Computed values

compound, symmetry, method, remark, maximum dynamically screened moment of a d shell in the paramagnetic state [μB], largest instantaneous d-electron local moment [μB]
Cs2Mn3Te4, Ibam, PBEsol+DMFT, not the ground state, 4.810, 4.830
intermetallic Ti₂AgAl₃, Amm2, PBEsol+DMFT, -, 0.392, 1.713